Q: What does PBEsol give for ZnYGaSe2Te2 (space group C2)?
A: The bulk elastic modulus is 35 GPa.

Task: estimate the HSE06+D3(BJ) result for C14H4S12 (space group P-1) (at 2 GPa).
Answer: calculated band gap Eg 1.72 eV

Q: What does WC give for Zr3NbTi2Ge4 (space group Amm2) (+1.6% biaxial strain in the (100) plane, other dimensions held)?
A: The density of electronic states g(E) within roughly 0.2 eV on either side of the Fermi level is 0.866 states/eV per atom.

Task: estimate the TPSS result for Ge5C3 (space group P-4m2).
Answer: density of electronic states g(E) within roughly 0.2 eV on either side of the Fermi level 0.236 states/eV per atom

Task: estimate the r2SCAN result for tetragonal HgCdSe2 (space group P4/mmm, No. 123) (under 1.5 GPa pressure).
Answer: volume per atom 23.0 Å3/atom

Task: estimate the r2SCAN result for tetragonal Al2GeS (space group I-42d, No. 122).
Answer: me* 0.32 mₑ

Q: What does PBEsol give for Pb2ScNbO6 (space group C2/m)?
A: The volume per atom is 13.2 Å3/atom.

Task: estimate the r2SCAN result for orthorhombic BiSc5Se4 (space group Immm, No. 71) (ε_biax = +0.5% in the (001) plane).
Answer: lattice parameter along the a axis 3.963 Å, cell length b 5.628 Å, lattice parameter c 19.60 Å, ρ 5.695 g/cm^3, average nearest-neighbour interatomic distance 2.742 Å and d_min(Bi–first shell) 2.814 Å

Task: estimate the r2SCAN result for monoclinic Cs2H2Te (space group C2/c, No. 15).
Answer: me* 0.57 mₑ

Q: What does PBEsol give for monoclinic As3N5 (space group C2/c, No. 15) (under 10 GPa pressure)?
A: The calculated band gap Eg is 1.13 eV.

Q: What does rVV10 give for orthorhombic MoIrO5 (space group Pmma, No. 51) (remark: doubtful: it includes the strain energy of another functional's geometry)?
A: The formation enthalpy is -1.48 eV atom⁻¹.

Q: What does HSE06 give for an ultrathin sheet of InI3 (indium triiodide)?
A: The me* is 1.34 mₑ.

Q: What does HSE06 give for hexagonal Ni2BaGe (space group P6_3/mmc, No. 194)?
A: The volume per atom is 20.4 Å3/atom.

Q: What does HSE06 give for GdPd2Si2 (space group I4/mmm) (-4.5% uniaxial strain along [001])?
A: The density of electronic states g(E) within roughly 0.2 eV on either side of the Fermi level is 0.321 states/eV per atom, the near-EF spin polarization is -1.35 % and the largest on-site spin moment is 7.105 Bohr magnetons.

Task: estimate the MACE-MPA-0 (machine-learned potential) result for AgZnGaSe3 (space group Cm).
Answer: lowest optical phonon frequency at Γ (imaginary shown as negative) 38.82 cm^-1

Q: What does PET-OMat-S (machine-learned potential) give for ZrMnRh2 (space group P4/mmm)?
A: The Debye temperature (elastic) is 366.8 K.